Simulation summary

CaMg3 in P63/mmc, (10-10) surface, 11.7 Å film
functional: optB88-vdW
remark: doubtful: it includes the strain energy of another functional's geometry
surface energy: 0.66 J/m2

SnRu₂Mg₂(100) in P4/mbm, No. 127, 6.6 Å thick layer
functional: GGA-PBEsol
surface energy: 1.64 J/m2

Ni₄LaCaGe₂(112̄0) in P6̄m2, No. 187, 4.1 Å thick layer
functional: r²SCAN
surface energy: 1.37 J/m2

ZrMoSi in Pnma, (100) surface, 10.4 Å film
functional: HISS
remark: doubtful: it includes the strain energy of another functional's geometry
surface energy: 3.33 J/m2